First-principles data

NiSbTe in P3m1 by LDA -> volume per atom 21.1 Å³ per atom